First-principles data

(111)[1-10] symmetric tilt GB in C11b-structure WSi$_{2}$; r²SCAN; minimum Si-Si internuclear distance: 2.34 Å; minimum Si–W separation: 2.43 Å; minimum W-W internuclear distance: 3.14 Å
Si (space group Fd-3m), under a constant hydrostatic pressure of 4 GPa, in tension along [100], other stresses relaxed, stress and strain counted from the hydrostatic state; r²SCAN; shortest interatomic distance d(Si–Si) at the highest stress for pairs that were neighbours before straining: 2.46 Å; longest Si–Si bond length at peak stress (bonds as defined in the unstrained crystal): 2.46 Å
the (012) twin boundary in C54 TiSi2, with a the shortest axis and c the longest; r²SCAN; minimum Si-Si internuclear distance: 2.33 Å; minimum Si–Ti separation: 2.46 Å; minimum Ti-Ti internuclear distance: 2.96 Å